First-principles data

| Compound | Space group | Case | Method | Computed energy separation between the highest filled and lowest empty states [eV] |
|---|---|---|---|---|
| trigonal Sn<sub>2</sub>GeSe<sub>3</sub> | P3m1, no. 156 | neutral selenium vacancy defect (Vac<sub>Se</sub>) (site 3 of 3), cell size N<sub>atoms</sub> = 24 | MVS | 0.000 |